Computed values

crystal	case	theory	remark	result
pristine Cu2O (111) facet	surface O atom (bonded to 3 Cu, and to C of the adsorbate; 0.2 Å below the adsorbate-free surface's top heavy atom) beside intact adsorbed hexafluoroacetylacetone (enol), at a coverage of 0.81/nm²	r²SCAN+rVV10	another termination may be more stable; the surface is metastable, as it has a lower form; includes a rearrangement of the slab; at best metastable, as a reacted form is lower	shortest O–Cu bond 1.87 angstrom; maximum O–Cu bond length 1.95 angstrom; O–C bond length to the adsorbate 1.49 angstrom
α-cristobalite SiO2(101) with 4.9 single silanols per nm²	band of the Hf-Cl stretch of Cl bonded to Hf (one mode per cell) at the reacting site after the step O-HfCl3* + H → O-HfCl2* + HCl (earlier: HfCl4 binds at O-H and loses Cl as HCl), 1.6 nm² cell	r²SCAN+rVV10	the product may have lower forms	mean length of the bonds involved in the stretch 2.403 angstrom; Cartesian interatomic force constant along the bond 10.1 eV/Å²